DFT results

Formula  Case  Functional  Remark  Result
film of L12 VRh₃(110) on trigonal SrMg₂As₂(0001)  -  r²SCAN+rVV10 with HSE06 band edges  this method failed a lab check: a barrier's change between two metals on one substrate  electron barrier 0.92 eV; hole barrier 0.94 eV
GaP0.8125Sb0.1875/GaAs on GaAs(110)  -  HSE06 with spin–orbit coupling  -  electron barrier from the first layer into the second -0.235 eV; hole barrier from the first layer into the second 0.002 eV; calculated first layer's gap 1.537 eV; calculated second layer's gap 1.304 eV
Fd-3m YNi2(111) on Fddd TiGe2(010)  -  r²SCAN+rVV10  -  work of separation 3.47 J/m²; shortest distance across 2.30 Å; contact potential -0.98 eV
HfRu/Ge(111)  -  DFT (r2SCAN)  -  interface energy 1.21 J/m²
NiTe₂–InSe monolayer interface  -  r²SCAN+rVV10  -  unrelaxed work of separation 0.250 J/m²; spacing 3.456 Å; work function of the contact 4.654 eV; change of vacuum level on adding the sheet -0.049 eV
orthorhombic Mo₂C(101)/tetragonal HfO₂(101) interface  -  r²SCAN+rVV10  -  shortest distance across 2.09 Å; interface dipole -0.36 eV
interface between Ca(111) and KTaO₃(110) (cubic perovskite structure)  -  r²SCAN+rVV10  this method failed its lab check  work of separation 1.67 J/m²; work of adhesion (at most twice the metal's surface energy) 1.12 J/m²; contact angle 0 degrees
fluorite-type NiSi₂(110)/η′-Cu₆Sn₅(001) interface  -  r²SCAN+rVV10  -  work of separation 1.85 J/m²; shortest distance across 2.33 Å; contact potential 0.16 eV
Mo(110) on Al2O3(100) (β-gallia structure)  -  r²SCAN+rVV10  -  spacing 2.40 Å
crystalline Cu₃Ir–a-HfSiO₄ interface, interfacial oxygen 2 nm⁻²  -  DFT (r2SCAN)  a learned potential made the glass  work function of the parted electrode 5.628 eV; unrelaxed work of separation 1.108 J/m²
β-BaB₂O₄(112̄0)/rhombohedral InSe(0001) interface  -  r²SCAN+rVV10 with HSE06 band edges  -  valence offset (film less substrate) -0.95 eV; conduction offset (film less substrate) 4.65 eV
a-Ti₀.₉Sc₀.₁O₁.₉₅ on a MoTe₂ monolayer substrate  -  dielectric-dependent PBE0  a learned potential made the glass; this method failed its lab check  calculated insulator gap 4.767 eV
cubic Rb₂O(110)/tetragonal PdS(110) interface  -  r²SCAN+rVV10 with HSE06 band edges  -  valence offset (film less substrate) 0.43 eV; conduction offset (film less substrate) 2.30 eV
cubic Fe(110)/rhombohedral PdCoO₂(011̄2) interface  -  r²SCAN+rVV10  -  work of separation 3.39 J/m²; shortest distance across 2.02 Å; contact potential -0.07 eV
bcc Nb(110)/tetragonal Hf₂Ge(211) interface  -  r²SCAN+rVV10  -  work of separation 4.09 J/m²; shortest distance across 2.65 Å; contact potential 0.48 eV
cubic ScSb(100)/orthorhombic SrCaGe(001) interface  -  r²SCAN+rVV10  -  shortest distance across 2.81 Å; interface dipole 2.03 eV
phosphorus replacing silicon at the interface between TiSi(001) and Si(111)  1.95 x 10^14 cm^-2  hybrid DFT (HSE06)  an idealized interface; the same calculation in r2SCAN failed its lab check  shift of the electron barrier (doped less clean) -0.11 eV
crystalline Nb₃YN₄–a-Al₂O₃ interface, interfacial oxygen 7 nm⁻²  -  DFT (r2SCAN)  a learned potential made the glass; this method failed its lab check  effective work function 5.206 eV
substitutional Al on the Si site at the C54-TiSi₂(010)/Si(001) interface  1.35 x 10^14 cm^-2  hybrid DFT (HSE06)  an idealized interface; the same calculation in r2SCAN failed its lab check  electron barrier 0.45 eV; hole barrier 0.70 eV
crystalline MoWC₂–a-HfO₂ interface  -  DFT (r2SCAN)  a learned potential made the glass  work function of the parted electrode 4.151 eV; unrelaxed work of separation 1.475 J/m²
Fddd RuAl2(001) on Fm-3m Li2Se(110)  -  r²SCAN+rVV10  -  work of separation 0.95 J/m²; shortest distance across 2.59 Å; interface dipole 1.24 eV
PdSi/GaAs(110)  -  r²SCAN with HSE06 band edges  this method failed a lab check: a barrier's change between two contacts on one III–V crystal; this method failed a lab check: a barrier's change between two nitrides or other such compounds on Si or Ge  electron barrier 0.77 eV; hole barrier 0.46 eV
tetragonal PbTiO₃(210)/pyrite-type RuSe₂(100) interface  -  r²SCAN+rVV10 with HSE06 band edges  -  valence offset (film less substrate) -0.29 eV; conduction offset (film less substrate) 1.34 eV
junction between AlSb₀.₈₇₅As₀.₁₂₅ and Ga₀.₁₈₇₅In₀.₈₁₂₅As on a (001) InP substrate  -  HSE06 with spin–orbit coupling  -  electron barrier from the first layer into the second -1.021 eV; hole barrier from the first layer into the second 0.266 eV; calculated first layer's gap 1.176 eV; calculated second layer's gap 0.421 eV